Q: What does r2SCAN give for SrFe₂Al₃ (#63)?
A: The net magnetic moment μ is 0.00 Bohr magnetons per atom.

Q: What does r²SCAN+rVV10 give for bayerite Al(OH)₃?
A: The in-plane conduction-band effective mass is 0.46 mₑ, the electron density-of-states effective mass is 0.45 mₑ, the effective density of states in the conduction band at 300 K is 7.5e+18 per cm³, the splitting between the lowest and second-lowest conduction bands is 2.09 eV, the hole effective mass is 7.6 mₑ and the in-plane effective mass of holes is 8.4 mₑ.

Task: estimate the r2SCAN result for Ca₂Ag₃AlGe₄ (#115).
Answer: distance between the nearest silver and germanium atoms 2.52 Å, distance between the nearest aluminum and germanium atoms 2.63 Å and distance between the nearest calcium and germanium atoms 3.21 Å

Task: estimate the r2SCAN result for Rb₂CuF₆ (#139).
Answer: density ρ 3.86 g/cm3

Task: estimate the r2SCAN result for Y₄ZnBi (#216).
Answer: distance between the nearest yttrium and zinc atoms 3.00 Å and distance between the nearest yttrium and bismuth atoms 3.09 Å

Q: What does r2SCAN give for SrCrNiAs₂ (#119)?
A: The Cr 3d electron count per atom (filled states) is 5.1, the E_F-referenced center of mass of the occupied Cr 3d partial DOS is -2.41 eV, the Ni 3d electron count per atom (filled states) is 8.9, the E_F-referenced center of mass of the occupied Ni 3d partial DOS is -2.24 eV, the As 4s electron count per atom (filled states) is 1.7 and the E_F-referenced center of mass of the occupied As 4s partial DOS is -11.55 eV.

Task: estimate the r2SCAN result for Hf₂TiNiPd₃As₄ (#6).
Answer: volume 16.9 Å^3/atom

Task: estimate the r2SCAN result for Zr₄IrZn (#97).
Answer: unscreened free-carrier plasma energy ħω_p 2.59 eV, smallest eigenvalue of the unscreened plasma frequency tensor 2.15 eV, lowest plasmon frequency 16.34 eV, localised surface plasmon Q factor (−ε_1/ε_2) for 633 nm light 0.27, solar absorptance at zero transmittance 36 % and luminous transmittance T_lum for a 10 nm thin film 24 %